DFT results

Q: What does HSE06+D3(BJ) + transition-state theory with a kT/h prefactor give for a regular Al-O bond near the interface of amorphous Al₂O₃ on monolayer MoS₂ (2.1 Å into the amorphous Al2O3 from interface 1, total charge 0, reaction: Al-O + H2 → Al-H + H-O) (remark: one path at one site in one model; may include a change elsewhere in the stack; the end differs between HSE06 and r2SCAN; not checked against measurements)?
A: The log10(k_reverse [s⁻¹]) at 125 °C, incl. ZPE is -4.2 and the log10(k_reverse [s⁻¹]) at 400 °C, incl. ZPE is 3.0.

Q: What does HISS + transition-state theory with a kT/h prefactor give for a C dangling bond back-bonded to three Si atoms near the interface of SiO₂ on the polar (0001) and (000-1) faces of 4H-SiC (0.8 Å into the 4H-SiC from interface 2, the C face, (000-1), of 4H-SiC against SiO2, total charge +1, reaction: C-H → bare C + H in a nearby bond) (remark: one path at one site in one model; the products have a lower arrangement; the same calculation in HSE06 missed its lab check)?
A: The log10(k_reverse [s⁻¹]) at 125 °C, incl. ZPE is 4.7 and the log10(k_reverse [s⁻¹]) at 400 °C, incl. ZPE is 8.3.

Task: estimate the HISS + transition-state theory with a kT/h prefactor result for a Ge dangling bond back-bonded to three Si atoms near the SiO₂/relaxed Si₀.₇₅Ge₀.₂₅(001) interface (0.5 Å into the Si0.75Ge0.25 from interface 2, total charge 0, reaction: Ge• + H2O → Ge-OH + H) (remark: one path at one site in one model; the released atom ends up bonded, not free; an end point may not be fully relaxed; not checked against measurements).
Answer: log10(k_reverse [s⁻¹]) at 125 °C, incl. ZPE 2.9 and log10(k_reverse [s⁻¹]) at 400 °C, incl. ZPE 7.2

Task: estimate the r2SCAN + transition-state theory with a kT/h prefactor result for Si dangling bond with two Si and one O back bonds near the Si(001)/SiO₂ interface (1.2 Å into the Si from interface 1, total charge 0, reaction: Si-H + HCl → Si-Cl + H2) (remark: one path at one site in one model; not checked against measurements).
Answer: log10(k_reverse [s⁻¹]) at 125 °C, incl. ZPE -16.5 and log10(k_reverse [s⁻¹]) at 400 °C, incl. ZPE -4.3

Q: What does HISS + transition-state theory with a kT/h prefactor give for O vacancy near the amorphous HfO₂/amorphous SiO₂ interface (model 2) (0.3 Å into the amorphous HfO2 from interface 1, total charge 0, reaction: the O vacancy + H2 → 2 H on its cations) (remark: one path at one site in one model; the H2 is bound to the site; may include a change elsewhere in the stack; not checked against measurements)?
A: The log10(k_reverse [s⁻¹]) at 125 °C, incl. ZPE is -7.1 and the log10(k_reverse [s⁻¹]) at 400 °C, incl. ZPE is 1.3.